DFT results

S4SbScSn, ultrathin sheet by r2SCAN (remark: doubtful) => EA 4.20 eV
HfS5SeSn2, ultrathin sheet, biaxial in-plane strain ε = +2.4% by PBE0@PBE => EA 5.05 eV
WMoSe4, sheet, +2% biaxial strain in its plane by PBE => EA 4.03 eV
Bi3SbTe6, sheet, +2% uniaxial strain along a shortest lattice vector, other dimensions held by rev-vdW-DF2 (remark: doubtful) => EA 4.75 eV
SSb6Se2Te6, ultrathin sheet by HSE06 (remark: doubtful) => EA 4.11 eV
platinum ditelluride, ultrathin sheet by r2SCAN => EA 4.07 eV
SbVC2, sheet by PBE (remark: doubtful) => EA 5.25 eV
MoSeTe, sheet by r²SCAN+rVV10 => EA 3.70 eV
Ga2SSe, ultrathin sheet by PBEsol (remark: doubtful) => EA 3.86 eV
cupric fluoride, ultrathin sheet, fixed AgF2 cell by PBE+U => EA 5.56 eV
calcium hydride iodide, ultrathin sheet, fixed CaHBr cell by r²SCAN+D3(BJ)-ATM+SOC => EA 2.51 eV
Sb2SeTe2, ultrathin sheet by LDA (remark: doubtful) => EA 4.83 eV
InTe, sheet by HSE06@PBE => EA 3.51 eV
Sn3Ge5S3Se5, sheet by PBEsol (remark: doubtful) => EA 4.05 eV
InScSe2Te, ultrathin sheet by PBEsol (remark: doubtful) => EA 4.72 eV
AsScSe2Te, ultrathin sheet by HSE06 (remark: doubtful) => EA 5.18 eV
BiSbI6, sheet, +2% uniaxial strain along a shortest lattice vector, other dimensions held by r2SCAN => EA 4.05 eV
zirconium(IV) sulfide, ultrathin sheet, fixed TiS2 cell by PBE => EA 5.65 eV
GeS4Sb2, ultrathin sheet by PBEsol (remark: doubtful) => EA 4.97 eV
WMoO6, sheet, -3% biaxial strain in its plane by LAK (remark: doubtful) => EA 7.75 eV
indium gallium selenide InGaSe2, ultrathin sheet by PBE0@PBE (remark: doubtful) => EA 3.63 eV
bismuth scandium sulfide BiScS3, ultrathin sheet by PBE+D3(BJ) => EA 4.38 eV
gallium(II) telluride, ultrathin sheet by r2SCAN => EA 3.70 eV
tin zinc sulfide SnZnS2, ultrathin sheet, fixed SnZnSe2 cell by PBE (remark: doubtful) => EA 4.77 eV
CdCl2, sheet, +1% biaxial strain in its plane by PBEsol => EA 3.99 eV
calcium chloride, ultrathin sheet by PBEsol => EA 2.43 eV
BiSb3Te6, ultrathin sheet by PBE => EA 4.41 eV
hafnium tin sulfide HfSnS4, ultrathin sheet by HSE06 => EA 5.97 eV
In6SSe4Te, ultrathin sheet, uniaxially strained in-plane by +1.6%, normal to a shortest lattice vector by PBE (remark: doubtful) => EA 4.47 eV
MoO3, sheet, -1.6% biaxial strain in its plane by revPBE => EA 6.67 eV
BrPZn2, ultrathin sheet, uniaxial Δa/a_0 = -1.5%, with a the shortest lattice vector by revPBE+SOC (remark: doubtful) => EA 3.70 eV
SnGeSb4Te8, sheet, +1% biaxial strain in its plane by SCAN => EA 4.34 eV